DFT results

crystal  system  functional  remark  result
amorphous fluorinated silicon oxide (SiOF) with 7 at.% fluorine (simulation cell Si36F8O68)  reaction Si-O + H2S → Si-SH + H-O of one molecule with one Si-O bond, initial state with the molecule next to one representative site: d(Si–O) = 1.61 Å, ∠Si–O–Si = 168°, attacked Si neighbors 4 O, leaving O neighbors 2 Si  r²SCAN+rVV10  the glass is a bond-switching model  partial charge of the attacked silicon from Bader analysis 3.28 e; q_Bader(leaving O) -1.64 e; Bader charge q of the S from the incoming molecule 0.08 e; AIM charge on the hydrogen atom being transferred -0.02 e
hydrogenated amorphous silicon (a-Si:H) containing 10% hydrogen (H12Si108 supercell)  reaction Si-H + H2S → Si-SH + H2 of one molecule with one Si-H bond, at one 1.49 Å bond picked as typical, with the attacked Si bonded to 2 H and 2 Si, and the leaving H to 1 Si, in the product  r²SCAN+rVV10  a learned potential made the glass  partial charge of the attacked silicon from Bader analysis 1.29 e; Bader charge q of the S from the incoming molecule -0.63 e
hydrogen-free silicon oxycarbide glass with 9 atomic percent carbon (simulated as Si42C10O64)  reaction Si-O + HBr → Si-Br + H-O of one molecule with one Si-O bond, at one 1.68 Å bond picked for a low transition state, with the attacked Si bonded to 3 O and 1 C, and the leaving O to 2 Si at an angle of 125° to the bond, before the molecule comes  r²SCAN+rVV10  the glass is a bond-switching model  partial charge of the attacked silicon from Bader analysis 3.14 e; q_Bader(leaving O) -1.61 e